Simulation summary

[binary-encounter-Bethe (BEB) theory on Hartree-Fock orbitals with an ωB97M-V threshold] gaseous NbF5(CO), name: carbonylpentafluoroniobium (remark: not checked against measurements; its ionization threshold is unsure): total electron-impact ionization cross section at 15 eV = 0.0174 Å²
[binary-encounter-Bethe (BEB) theory on G0W0 levels//ωB97X-D3(BJ)] gaseous SiH2F2, name: difluorosilane (remark: not checked against measurements): total electron-impact ionization cross section at 15 eV = 0.121 Å², total electron-impact ionization cross section at 20 eV = 0.955 Å², total electron-impact ionization cross section at 30 eV = 2.79 Å², total electron-impact ionization cross section at 50 eV = 4.58 Å², total electron-impact ionization cross section at 70 eV = 5.24 Å², total electron-impact ionization cross section at 100 eV = 5.44 Å²
[binary-encounter-Bethe (BEB) theory on G0W0 levels//ωB97X-D3(BJ)] gaseous CF3COF, name: trifluoroacetyl fluoride (remark: not checked against measurements): total electron-impact ionization cross section at 15 eV = 0.0729 Å², total electron-impact ionization cross section at 20 eV = 0.895 Å², total electron-impact ionization cross section at 30 eV = 3.44 Å², total electron-impact ionization cross section at 50 eV = 6.53 Å², total electron-impact ionization cross section at 70 eV = 7.93 Å², total electron-impact ionization cross section at 100 eV = 8.63 Å²
[binary-encounter-Bethe (BEB) theory on G0W0 levels//ωB97X-D3(BJ)] gaseous PN, name: phosphorus mononitride (remark: not checked against measurements): total electron-impact ionization cross section at 15 eV = 0.685 Å², total electron-impact ionization cross section at 20 eV = 1.89 Å², total electron-impact ionization cross section at 30 eV = 3.51 Å², total electron-impact ionization cross section at 50 eV = 4.77 Å², total electron-impact ionization cross section at 70 eV = 4.99 Å², total electron-impact ionization cross section at 100 eV = 4.81 Å²
[binary-encounter-Bethe (BEB) theory on G0W0 levels//ωB97X-D3(BJ)] gaseous COF2, name: carbonyl fluoride (remark: not checked against measurements): total electron-impact ionization cross section at 15 eV = 0.0507 Å², total electron-impact ionization cross section at 20 eV = 0.569 Å², total electron-impact ionization cross section at 30 eV = 2.08 Å², total electron-impact ionization cross section at 50 eV = 3.88 Å², total electron-impact ionization cross section at 70 eV = 4.68 Å², total electron-impact ionization cross section at 100 eV = 5.06 Å²